amorphous HfO₂ with 6.7×10¹⁴ OH/cm², reaction Hf(NMe2)4 → HfC8H24N4(H)* (in which the surface's O-H bond parts, with what it took from the surface in brackets; Hf(NMe2)4 = tetrakis(dimethylamido)hafnium) at a full inhibitor layer of butanoic acid (bound by nPrCOOH + OH* → C4H7O2* + H2O; 5.0 per nm²), less one molecule per cell,, supercell area 1.19 nm², p_gas = 10 Pa
functional: transition-state theory on optB88-vdW//r2SCAN+rVV10
remark: not checked against measurements; a product has no bond to the surface, and might desorb; one patch of a glass that a learned potential made; the product can fall back, so it assumes a further step that takes 1 s; with estimated vibrations
log10 of the net turnover frequency in s⁻¹ at 150 °C, neglecting competing reactions: -17.8
log10 of the net turnover frequency in s⁻¹ at 250 °C, neglecting competing reactions: -18.3
log10 of the net turnover frequency in s⁻¹ at 350 °C, neglecting competing reactions: -18.7

bare TiN(100) slab, reaction [C4H9S]* + RuCpEt(CO)2 → [C4H9S]Ru(C5H5)Et(CO)* + CO (RuCpEt(CO)2 = dicarbonyl(cyclopentadienyl)(ethyl)ruthenium) at a full inhibitor layer of butanethiol (bound by BuSH → C4H9S* + ½ H2; 5.6 per nm²), supercell area 1.78 nm², p_gas = 10 Pa
functional: transition-state theory on optB88-vdW//r2SCAN+rVV10
remark: not checked against measurements; from a constrained structure, not a true saddle; its electronic state is in doubt; the final products' energy is unknown; the reference layer relaxed to a lower form; with estimated vibrations
log10 of the net turnover frequency in s⁻¹ at 150 °C, neglecting competing reactions: -60.8
log10 of the net turnover frequency in s⁻¹ at 250 °C, neglecting competing reactions: -49.6
log10 of the net turnover frequency in s⁻¹ at 350 °C, neglecting competing reactions: -41.9

0.50 ML O/W(110) in the (2×1) phase (3-fold hollow sites), reaction Hf(NMe2)4 → Hf(NMe2)3* + NMe2* (Hf(NMe2)4 = tetrakis(dimethylamido)hafnium) at a full inhibitor layer of aniline (bound by aniline → C6H6N* + ½ H2; 3.5 per nm²), supercell area 1.70 nm², p_gas = 10 Pa
functional: transition-state theory on r2SCAN+rVV10
remark: not checked against measurements; from a constrained structure, not a true saddle; the inhibitors move aside, over an unknown barrier; with estimated vibrations
log10 A (s⁻¹), reaction from the adsorbed state, 250 °C: 8.1
log10 k_fwd (k_fwd in s⁻¹, adsorbed reactant) at 250 °C: -14.1

amorphous Si3N4 with 4.3 NH2 and 4.3 NH per nm², tetrakis(dimethylamido)hafnium adsorbed on a full inhibitor layer of benzoic acid (bound by PhCOOH + NH2* → C7H5O2* + NH3; 4.3 per nm²), less one molecule per cell,, 1.16 nm² cell, gas at 10 Pa
functional: transition-state theory on ωB97M-V//r2SCAN+rVV10
remark: not checked against measurements; one patch of a glass that a learned potential made; the slab has a lower form; with estimated vibrations
log₁₀ of the equilibrium fractional surface coverage of the undissociated molecule at 250 °C, reactions excluded: -8.2

clean TiSi₂(001) with the C54 structure, reaction Si(nPr)(OMe)3 → C6H15O3Si* + H* (by C-H scission; Si(nPr)(OMe)3 = trimethoxy(propyl)silane), supercell area 1.57 nm², p_gas = 10 Pa
functional: transition-state theory on r2SCAN+rVV10
remark: this method missed its lab check on sticking probabilities; a lower, reacted state exists; includes a rearrangement of the surface; the slab has a lower form
Arrhenius activation energy at 250 °C, relative to the adsorbed state: 1.12 eV
log10 A (s⁻¹), reaction from the adsorbed state, 250 °C: 13.2
log10 k_fwd (k_fwd in s⁻¹, adsorbed reactant) at 250 °C: 2.4

pristine Cu(111), reaction Co(CO)3(NO) → Co(CO)2(NO)* + CO* at a full inhibitor layer of aniline (bound by aniline → C6H6N* + ½ H2; 5.4 per nm²), less one molecule per cell,, supercell area of 1.48 nm²
functional: r2SCAN+rVV10
q_Bader of the reacting Cu atom at the transition state: 0.10 e
q_Bader of the reacting Co atom at the transition state: 0.63 e
q_Bader of the reacting C atom at the transition state: 0.72 e

methylated amorphous SiO2 (a model of SiOCH), with 2.8 Si-CH3 and 1.4 OH per nm², carrying the product of O-H* + Mo(NMe2)4 → O-Mo(NMe2)3* + HNMe2, reaction Mo(NMe2)3* + H2 → MoH(NMe2)2* + HNMe2, supercell area of 1.45 nm²
functional: r2SCAN+rVV10
remark: one patch of a glass that a learned potential made; the reference surface isn't in its lowest form; the reference surface relaxed to a lower form; the slab may have a lower form
d_TS(H–N) of the bond formed in the reaction: 1.37 Å
d_TS(Mo–H) of the bond formed in the reaction: 1.88 Å
interatomic H–H distance at the TS for a bond that breaks: 0.98 Å
d_TS(Mo–N) of the bond cleaved in the reaction: 2.07 Å
lower limit of the transition-state imaginary frequency: 1098 cm⁻¹
ΔE_ZPE of the transition state with respect to the isolated reactants: 0.14 eV

Ru(0001), with a quarter layer of O in hcp hollows (2×2), reaction Hf(NMe2)4 → C8H23HfN4* + H* (by C-H scission, on the surface's metal atoms; Hf(NMe2)4 = tetrakis(dimethylamido)hafnium) at a full inhibitor layer of aniline (bound by aniline → C6H6N* + ½ H2; 4.0 per nm²), 1.76 nm² cell
functional: rev-vdW-DF2//r2SCAN+rVV10
remark: not checked against measurements; a product has no bond to the surface, and might desorb
ΔE, separated reactants → adsorbed products: 0.42 eV

disordered RuO₂/Ru(0001) with 3.8 OH nm⁻², a stand-in for ruthenium's native oxide, reaction O-H* + Ru(EtCp)2 → O-Ru(EtCp)* + EtCpH (Ru(EtCp)2 = bis(ethylcyclopentadienyl)ruthenium) at a full inhibitor layer of pyridine (bound by pyridine → pyridine*; 1.9 per nm²), supercell area of 1.57 nm²
functional: rev-vdW-DF2//r2SCAN+rVV10
remark: not checked against measurements; its electronic state is in doubt; one patch of a glass that a learned potential made; the reference layer relaxed to a lower form
ΔE, separated reactants → adsorbed products: 0.47 eV

bare Co(0001), reaction MoCl5 → MoCl4* + Cl* at a full inhibitor layer of butylphosphonic acid (bound by BuPO3H2 → PC4H10O3* + ½ H2; 5.4 per nm²), 1.47 nm² cell
functional: r2SCAN+rVV10
remark: not checked against measurements; a surface atom is drawn up, over an unknown barrier; from a constrained structure, not a true saddle; the adsorbed precursor is ionized, so this holds only at about one per cell; the true top may be higher
E_TS − E_IS, with the adsorbed state as initial state (IS): 3.08 eV

bare NiSi(010) surface, indexed in Pnma with b as the shortest axis, bis(ethylcyclopentadienyl)ruthenium adsorbed on a full inhibitor layer of (dimethylamino)trimethylsilane (bound by SiMe3(NMe2) → SiC5H14N* + ½ H2; 0.9 per nm²), supercell area of 1.13 nm²
functional: transition-state theory on r2SCAN+rVV10
remark: not checked against measurements; the slab has a lower form; with estimated vibrations
Arrhenius E_des for intact molecular desorption at 250 °C: 1.05 eV
log10 A (s⁻¹), molecular desorption, 250 °C: 18.2
common logarithm of k_des in s⁻¹ for the molecularly adsorbed species leaving intact at 150 °C: 5.7
common logarithm of k_des in s⁻¹ for the molecularly adsorbed species leaving intact at 250 °C: 8.1
common logarithm of k_des in s⁻¹ for the molecularly adsorbed species leaving intact at 350 °C: 9.7

wurtzite CoO(0001) with 5.7 bridging OH per nm² (a model of native cobalt oxide), reaction C3H9OSi* + H* → C3H10OSi at a full inhibitor layer of (dimethylamino)trimethylsilane (bound by SiMe3(NMe2) + H* → SiC3H9* + C2H7N; 2.8 per nm²), supercell area of 1.40 nm²
functional: HSE06-D3(BJ)//r2SCAN+rVV10
remark: r2SCAN+rVV10 missed its lab check on layers' densities and losses; the saddle may be that of another motion
kinetic barrier: 1.61 eV